Calculated properties

| Compound | Case | Theory | Remark | Transition-state energy referenced to the vapour-phase reactant [eV] |
|---|---|---|---|---|
| reaction Ti(CH3CH(CH3)O)4* → Ti(CH3CH(CH3)O)3* + CH3CH(CH3)O* on Si-terminated C49-TiSi2(021) (axes a < c < b) | - | RPBE//rev-vdW-DF2 | - | 0.87 |
| reaction Sc(Me-amd)3* → Sc(Me-amd)2* + Me-amd* on Al/Sc-terminated Al3Sc(111) | Me-amd: N,N'-dimethylacetamidinate | RPBE//rev-vdW-DF2 | - | 0.43 |
| the reaction CH3CH(CH3)CH2CH(CH3)CH3* → CH3CH(CH3)CH2C(CH3)CH3* + H* on Ru(10-11) | - | RPBE//rev-vdW-DF2 | - | 1.51 |
| reaction Ir(C2H4)2(Cp)* → Ir(C2H4)(Cp)* + C2H4* on Ir(111) | - | RPBE//rev-vdW-DF2 | only an estimate, as no saddle converged | 1.71 |